1. MgPdSn [P-62m]: r²SCAN real relative permittivity (n² − k²) at 633 nm -5.4, Im(ε) at 633 nm 17
2. Na₂Tl₂OsO₆ [No. 12]: r²SCAN E_above_hull 35 meV/atom, cohesion energy 4.08 eV/atom, mass per unit volume 7.20 g/cc, ΔH_f (incl. SOC) -1.194 eV/atom
3. La3Co2(CN)2N [I4/mmm]: r²SCAN L* (CIELAB colour) 67, redness (a*) 1, color parameter b* 0.00, C* 1
4. TiNbPt14 [P4/mmm]: r²SCAN shortest Ti–Pt bond length 2.74 Å, shortest Nb–Pt bond length 2.75 Å, smallest platinum–platinum separation d_min 2.75 Å
5. Zr2FeZn [P4/mmm]: r²SCAN shortest Zr–Fe bond length 2.84 Å, shortest Zr–Zn bond length 2.84 Å
6. TlMnScTe₃ [No. 63]: r²SCAN+rVV10 number of electrons in occupied 6s states per Tl atom 1.9, normalized first moment of the occupied Tl 6s projected density of states about the VBM -4.89 eV, number of electrons in occupied 6p states per Tl atom 1.1, number of electrons in occupied 3d states per Mn atom 5.5, normalized first moment of the occupied Mn 3d projected density of states about the VBM -3.02 eV, number of electrons in occupied 3d states per Sc atom 1.7
7. Na₂Ga₂SiS₆ [No. 43]: r²SCAN heat of formation -1.1 eV/atom
8. HoNiAl₂ [No. 63]: r²SCAN reflectance (λ = 450 nm) 52 %, reflectance (λ = 550 nm) 53 %, reflectance (λ = 633 nm) 56 %, reflectance (λ = 650 nm) 57 %
9. Hf₃Ni₂Au₃ [No. 189]: r²SCAN energy width ΔE of the hyperbolic window 0.00 eV, average imaginary part of the interband relative permittivity (800–2500 nm) 40
10. Ba₃SrSi₈O₈N₈ [No. 1]: r²SCAN single-crystal elastic constant C11 248 GPa, single-crystal elastic constant C12 39.9 GPa, single-crystal elastic constant C13 31.4 GPa, single-crystal elastic constant C22 132 GPa, single-crystal elastic constant C23 57.7 GPa, single-crystal elastic constant C33 175 GPa
11. LiInBr₄ [No. 112]: r²SCAN+rVV10 electron effective mass m* 0.52 m_e
12. Ba2TiSeS3 [Immm]: r²SCAN+rVV10 α_s (opaque sample) 66 %, luminous transmittance T_lum for a 10 nm thin film 37 %, energy width ΔE of the hyperbolic window 0.00 eV, average imaginary part of the interband relative permittivity (800–2500 nm) 2.6